Computed values

- ScTiCo2 [P4/mmm], (110) surface, 8.4 Å film: rMS-RPBEl (remark: doubtful: it includes the strain energy of another functional's geometry) γ_surf 1.97 J/m²
- (010) In₂SnBr₂I₂ surface [C2/m, #12], t_film = 10.8 Å: DFT-r2SCAN γ_surf 0.18 J/m²
- TaMoAs2 [P-3m1], (10-10) surface, 11.5 Å film: r2SCAN+SOC γ_surf 1.39 J/m²
- (010) Ga₅AlN₃Sb₃ surface [Cm, #8], t_film = 5.6 Å: DFT-HSE06 γ_surf 0.51 J/m²
- (110) V₃Mo₂Ru surface [P4/mmm, #123], t_film = 6.4 Å: DFT-r2SCAN γ_surf 3.02 J/m²
- (010) Ag₂Al surface [P2₁/m, #11], t_film = 7.5 Å: TM (remark: doubtful: it includes the strain energy of another functional's geometry) γ_surf 1.36 J/m²
- (110) CuBO₂ surface [I4̄2d, #122], t_film = 12.2 Å: DFT-HSE06 γ_surf 0.40 J/m²
- InBi [P4/nmm], (100) surface, 9.8 Å film: r2SCAN+D3(BJ) (remark: doubtful: it includes the strain energy of another functional's geometry) γ_surf 0.63 J/m²
- (100) MgAc₂O₄ surface [I4/mmm, #139], t_film = 7.9 Å: MACE-MPA-0 (machine-learned potential) γ_surf 0.92 J/m²
- HfNb2B4 [Immm], (100) surface, 7.9 Å film: DFT-PBEsol γ_surf 3.66 J/m²
- Co4ZnGa3 [P4/mmm], (110) surface, 10.0 Å film: DFT (LDA) (remark: doubtful: it includes the strain energy of another functional's geometry) γ_surf 2.09 J/m²
- (101̄0) Y₃As₂Bi surface [P3̄m1, #164], t_film = 14.3 Å: r2SCAN+SOC (remark: doubtful: it includes the strain energy of another functional's geometry) γ_surf 1.61 J/m²
- (100) ThCrS₃ surface [Pnma, #62], t_film = 7.1 Å: DFT-PBEsol (remark: not the ground state; doubtful: the cells may differ in a second way, such as a distortion that only some of them made, so their differences needn't come from the stated change) γ_surf 0.85 J/m²
- (100) perovskite calcium metaplumbate surface, t_film = 5.9 Å: DFT-PBEsol γ_surf 0.96 J/m²
- SrAu2Cu [R-3m], (10-10) surface, 7.7 Å film: DFT-PBEsol γ_surf 1.02 J/m²
- (100) WSnF₅ surface [C2/c, #15], t_film = 8.4 Å: DFT-r2SCAN γ_surf -0.16 J/m²
- (100) Co₃Pd surface [I4/mmm, #139], t_film = 7.2 Å: TM (remark: doubtful: it includes the strain energy of another functional's geometry) γ_surf 2.62 J/m²
- (112̄0) Y₂SnN surface [R3̄m, #166], t_film = 7.0 Å: DFT (LDA) (remark: doubtful: it includes the strain energy of another functional's geometry) γ_surf 1.49 J/m²
- TaW3Mo8 [Immm], (001) surface, 4.7 Å film: DFT-HSE06 (remark: doubtful: it includes the strain energy of another functional's geometry) γ_surf 4.07 J/m²
- (100) Mg₃Hf₂TaN₆ surface [C2/m, #12], t_film = 6.6 Å: DFT-r2SCAN γ_surf 1.36 J/m²
- (100) CoTi₂Ge₂ surface [P4/mbm, #127], t_film = 9.1 Å: DFT-HSE06 (remark: doubtful: it includes the strain energy of another functional's geometry) γ_surf 1.94 J/m²
- NbV4Mn5 [P4/mmm], (110) surface, 4.1 Å film: PET-OMat-S (machine-learned potential) γ_surf 2.56 J/m²
- KAg3Te2 [C2/m], (100) surface, 15.7 Å film: DFT-PBEsol γ_surf 0.45 J/m²
- Ta4IrCo [P4/mcc], (101) surface, 3.9 Å film: DFT-PBEsol γ_surf 2.94 J/m²